Computed values

At the r2SCAN+U level, the Ca2Fe10O17 (11-20) surface (P321, trigonal) shows a surface energy per unit area of 1.18 J m-2.
According to DFT (r2SCAN), the Mg5PtV12O36 (1-10) surface (P-1, triclinic) has a surface energy per unit area of 0.81 J m-2.
According to DFT (r2SCAN), the C14 MgZn2 (10-13) surface has a surface energy per unit area of 1.00 J m-2.
At the r2SCAN+rVV10 level, the HfPtSn (110) surface (F-43m, cubic) shows a surface energy per unit area of 2.21 J m-2.
At the DFT (r2SCAN) level, the Sr3La3Sc3Ge2SiO18 (10-10) surface (P3, trigonal) shows a surface energy per unit area of 1.34 J m-2.
At the DFT (r2SCAN) level, the Zr3TaC4 (010) surface (Cmmm, orthorhombic) shows a surface energy per unit area of 1.68 J m-2.
At the DFT-PBEsol level, the Li3MgTaO5 (10-1) surface (P-1, triclinic) shows a surface energy per unit area of 0.91 J m-2.
According to DFT (LDA), the SmRu2Si2 (105) surface (I4/mmm, tetragonal) has a surface energy per unit area of 2.03 J m-2.
According to DFT (r2SCAN), the (011) surface of BiMg2VO6 (Pnma) has a surface energy per unit area of 0.93 J m-2.
At the DFT (r2SCAN) level, the MgBeSi2N4 (100) surface (Pc, monoclinic) shows a surface energy per unit area of 2.25 J m-2.
At the DFT (r2SCAN) level, the (010) surface of CsCdAl2As3 (Ama2) shows a surface energy per unit area of 0.41 J m-2.
According to DFT (r2SCAN), the Y2Pd (010) surface (Pnma, orthorhombic) has a surface energy per unit area of 1.10 J m-2.
At the DFT (r2SCAN) level, the Ba3Pd2 (10-1) surface (C2/m, monoclinic) shows a surface energy per unit area of 0.32 J m-2.
According to DFT (r2SCAN), the Pb10Ir6O27 (0001) surface (R3m, rhombohedral) has a surface energy per unit area of 0.85 J m-2.
According to DFT (r2SCAN), the LiCu3 (001) surface (I4/mmm, tetragonal) has a surface energy per unit area of 1.36 J m-2.
At the DFT (r2SCAN) level, the Zr2Be2I (0001) surface (P6_3/mmc, hexagonal) (same orientation, cut at a different position) shows a surface energy per unit area of 0.76 J m-2.
At the DFT (r2SCAN) level, the (001) surface of Sr16PdSn7O32 (P2/m) shows a surface energy per unit area of 0.82 J m-2.
At the r2SCAN+rVV10 level, the BiSbS3 (100) surface (Pnma, orthorhombic) shows a surface energy per unit area of 0.25 J m-2.
According to DFT (r2SCAN), the (101) surface of HfNi (Pnma) (no spin) has a surface energy per unit area of 2.06 J m-2.
At the r2SCAN+rVV10 level, the Ta3Au2 (110) surface (I4/mmm, tetragonal) shows a surface energy per unit area of 2.36 J m-2.
According to DFT (r2SCAN), the CaSc4O6 (001) surface (C2/m, monoclinic) has a surface energy per unit area of 1.35 J m-2.
At the r2SCAN+U+rVV10 level, the LuCuO3 (201) surface (Pnma, orthorhombic) shows a surface energy per unit area of 1.58 J m-2.
According to DFT (r2SCAN), the Cr5B4 (113) surface (P4_2/mmc, tetragonal) has a surface energy per unit area of 2.73 J m-2.
According to DFT (r2SCAN), the NaSn2(PO4)3 (11-26) surface (R-3, rhombohedral) (remark: perhaps lowered by a distortion) has a surface energy per unit area of 1.16 J m-2.